| Compound | Method | Remark | Log10 of the rate of crossing the barrier through the sheet in s⁻¹ (from where it lands from above, 25 °C) | Log10 of the rate of crossing the barrier through the sheet in s⁻¹ (from where it lands from above, 400 °C) |
|---|---|---|---|---|
| one fluorine atom on suspended monolayer 1H-MoS₂ with a single top-side sulfur vacancy | transition-state theory on HSE06-D3(BJ) on r²SCAN+rVV10 geometries | not checked against measurements; bonds of the sheet break open; the atom probably desorbs more easily than it passes; rough, by a factor of ten or more; no tunnelling | -88.8 | -32.2 |